tetragonal Cs2 Hg1 Sn1 Te4 [No. 121], (100) surface, 13.5 Å slab
functional: r²SCAN+D3(BJ)
surface energy γ: 0.27 J m-2

alpha-MoB2 [P6/mmm]
functional: r²SCAN+SOC
mean density of states in a window of roughly ±0.4 eV centred on E_F: 0.471 states/eV per atom

orthorhombic Ca2 Pd3 [No. 64], (110) surface, 7.0 Å slab
functional: r²SCAN
surface energy γ: 1.20 J m-2

trigonal Ba1 O8 Ru1 V2 [No. 164], (10-10) surface, 4.8 Å slab
functional: HISS
computed bandgap: 2.28 eV

trigonal K1 Li2 Lu1 Sb2 [No. 164], (11-20) surface, 11.5 Å slab
functional: HSE06
ionization potential (IP): 3.89 eV

NiAs-type BaO, point defect Lu_Ba, substituted fraction x = 1/18
functional: PET-OMat-S (machine-learned potential)
ΔE_sub: -1.63 eV

rhombohedral Ga1 O6 Sc3 [No. 148], point defect Pb_Sc, substituted fraction x = 1/12
functional: r²SCAN
unit-cell edge length a: 8.844 Å
c: 10.30 Å
mean distance between the dopant and its 6 nearest neighbours: 2.302 Å
lattice volume change on a per-atom basis: 2.232 %

LaBiO2Te [I4mm]
functional: r²SCAN
computed largest gap near E_F: 1.151 eV
computed ε(lowest unoccupied) − ε(highest occupied): 1.151 eV

trigonal Ca1 O6 Pd1 Se1 [No. 149], (11-20) surface, 7.5 Å slab
functional: r²SCAN
surface energy γ: 1.44 J m-2

tetragonal Bi1 Hf2 Pt9 [No. 123], point defect V_Pt^{×} (site 3 of 4), cell size N_atoms = 24
functional: OFR2
mean density of states in a window of roughly ±0.4 eV centred on E_F: 0.428 states/eV per atom

tetragonal Ca1 La2 Mg1 [No. 123], point defect Ta_Ca, substituted fraction x = 1/8
functional: PBEsol
ΔE_sub: 2.05 eV

SrCa3Pd4P4 [Pmm2]
functional: r²SCAN
remark: doubtful: the cell and its end members may not have kept one structure
alloy formation enthalpy from the Pmc21 parent compounds CaPdP and SrPdP: 12.63 meV per atom

orthorhombic B2 Ga1 P3 [No. 44], (100) surface, 5.1 Å slab
functional: HISS
computed bandgap: 0.86 eV

tetragonal Be1 Br4 Cu2 [No. 121], point defect Se_Br, substituted fraction x = 1/20
functional: r²SCAN
net μ_spin per cell: 1 Bohr magnetons
highest spin moment of any atom: 0.200 Bohr magnetons

tetragonal Ge1 Si3 V1 W1 [No. 99], (110) surface, 9.0 Å slab
functional: HSE06
mean density of states in a window of roughly ±0.2 eV centred on E_F: 0.456 states/eV per atom

tetragonal P3 Y2 Zr1 [No. 139], (100) surface, 3.9 Å slab
functional: PET-OMat-S (machine-learned potential)
surface energy γ: 1.29 J m-2